Simulation summary

CaCrO5As in C2/c / r2SCAN+U / average Bader charge of Ca 1.64 e / average Bader charge of Cr 1.92 e / average Bader charge of As 2.81 e / average Bader charge of O -1.27 e
ZrHfGe2As2 in P4mm / DFT (r2SCAN) / modulus of elasticity in shear 70.1 GPa / Young modulus 176 GPa / Poisson coefficient 0.26 / volumetric mass density 8.36 g cm⁻³ / bulk modulus 120 GPa / AU 0.78
Sc3PtLi3O8 in R-3m / DFT (r2SCAN) / ab-plane effective electron mass 0.78 m_0 / me* along c 1.3 m_0
Pt7CaSr2B2 in R-3m / DFT (r2SCAN) / Pt 5d PDOS per atom integrated over occupied states 9.1 / occupied Pt 5d band center relative to the Fermi level -3.59 eV / B 2p PDOS per atom integrated over occupied states 2.6 / occupied B 2p band center relative to the Fermi level -5.37 eV
Sn2Rb2SbAs in P3m1 / r2SCAN+rVV10 / modulus of the arsenic nuclear quadrupole coupling e²Qq/h 86.1 MHz / highest-frequency As NQR line 43.1 MHz
ScY2Sb3 in C2/m / r2SCAN+rVV10 / Y 4d PDOS at EF (states/eV/Y atom) 0.15 / Sc 3d PDOS at EF (states/eV/Sc atom) 0.16 / Sb 5s PDOS at EF (states/eV/Sb atom) 0.001 / Sb 5p PDOS at EF (states/eV/Sb atom) 0.084
Ba2V3O9H in P21/m / r2SCAN+U / 46 component of the elastic stiffness tensor in Voigt notation 2.0 GPa
Ti2PS in R3m / DFT (r2SCAN) / average Bader volume per Ti atom 10.0 Å³ / average Bader volume per P atom 20.5 Å³ / average Bader volume per S atom 21.2 Å³
barium zinc oxide (BaZnO2) in Pnma / hybrid DFT (HSE06) / theoretical minimum direct energy gap 3.98 eV / bandgap calculated with spin–orbit coupling (SOC) 3.93 eV
Ca3IrCu2 in Pnma / DFT (r2SCAN) / resistivity–mean free path product along the worst axis 43.6 ×10⁻¹⁶ Ω m²
RbNa6BiO6 in R-3m / DFT (r2SCAN) / Bi–O nearest-neighbor distance 2.17 Å / Na–O nearest-neighbor distance 2.27 Å / Rb–O nearest-neighbor distance 3.25 Å
Zn3CaBa in Cmcm / DFT (r2SCAN) / ratio of absorption cross-section to particle volume for a small sphere suspended in water at wavelengths of 400 to 700 nm 44 μm²/μm³ / ratio of absorption cross-section to particle volume for a small sphere suspended in water at wavelengths of 700 to 1350 nm 5.1 μm²/μm³
cobalt sesquioxide (Co2O3) in Pbca / r2SCAN+U / linear pressure coefficient of Eg 5.6 meV/GPa / theoretical dE_g/d ln V -1.56 eV / bulk modulus 279 GPa
Cr2BiSrO6 in P1 / r2SCAN+U / hole effective mass at 21° from the b axis 2.0 m_0 / hole effective mass at 20 degrees from the direction perpendicular to the bc plane 3.5 m_0 / effective hole mass 23° away from the [011] direction 9.2 m_0
CuAtO4H in Pnma / r2SCAN+U / Cu 3d PDOS per atom integrated over occupied states 9.2 / occupied Cu 3d band centre relative to the VBM -3.10 eV / At 6p PDOS per atom integrated over occupied states 2.0 / occupied At 6p band centre relative to the VBM -5.03 eV / O 2p PDOS per atom integrated over occupied states 5.0 / occupied O 2p band centre relative to the VBM -2.72 eV
Cd4ScLi3 in P4/mmm / DFT (r2SCAN) / CIELAB lightness L* 83 / a* coordinate in CIELAB color space 2 / CIELAB yellow-blue coordinate b* -5 / colour coordinate C* (CIELAB) 5
Fe2BaF7 in P21/c / r2SCAN+U / net magnetization 0.10 Bohr magnetons per atom
WTmO4Br in P-1 / DFT (r2SCAN) / 45 component of the elastic stiffness tensor in Voigt notation 1.8 GPa / 46 component of the elastic stiffness tensor in Voigt notation 1.9 GPa / 56 component of the elastic stiffness tensor in Voigt notation 5.0 GPa
Pd7Co in I4/mmm / DFT (r2SCAN) / imaginary part of the interband dielectric function at 3 eV 10 / imaginary part of the interband dielectric function at 5 eV 5.1
CaCu3Ni4O12 in Im-3 / r2SCAN+U / net magnetization 0.19 T / spin polarization at the Fermi level 100 %
Pt6NiMo in C2/m / DFT (r2SCAN) / DOS at EF with SOC 0.86 per eV per atom
Y2Fe3Si5 in P4/mnc / DFT (r2SCAN) / bulk modulus 140 GPa
In5PdHf in P4/mmm / DFT (r2SCAN) / average Bader charge of Hf 1.15 e / average Bader charge of Pd -0.80 e / average Bader charge of In -0.07 e
La8Sb5As in I-4 / r2SCAN+rVV10 / net magnetization 0.00 Bohr magnetons per atom
In3IrCa2 in P63/mmc / DFT (r2SCAN) / Ir–In nearest-neighbor distance 2.84 Å / Ca–In nearest-neighbor distance 3.27 Å
potassium calcium trichloride (KCaCl3) in Pm-3m / r2SCAN+rVV10 / average Bader volume per K atom 26.3 Å³ / average Bader volume per Ca atom 12.3 Å³ / average Bader volume per Cl atom 36.9 Å³
InYCl4 in C2/c / DFT (r2SCAN) / r²SCAN energy gap without spin-orbit interaction 3.52 eV
Bi2RuY6 in P-62m / r2SCAN+rVV10 / logarithmic volume derivative of the magnetic moment -0.30 / bulk modulus 63.4 GPa
arsenopyrite-type rhodium diphosphide in P21/c / DFT (r2SCAN) / P–P nearest-neighbor distance 2.22 Å / Rh–P nearest-neighbor distance 2.32 Å
hexagonal tantalum disilicide / DFT (r2SCAN) / Ta 5d PDOS per atom integrated over occupied states 4.4 / occupied Ta 5d band center relative to the Fermi level -3.18 eV / Si 3p PDOS per atom integrated over occupied states 2.7 / occupied Si 3p band center relative to the Fermi level -4.63 eV
OsGd3 in Pnma / DFT (r2SCAN) / average Bader charge of Gd 0.90 e / average Bader charge of Os -2.69 e
Cu2La3Ge4 in C2/m / DFT (r2SCAN) / modulus of elasticity in shear 55.0 GPa / Young modulus 135 GPa / Poisson coefficient 0.23 / volumetric mass density 6.85 g cm⁻³ / bulk modulus 82.6 GPa / AU 0.13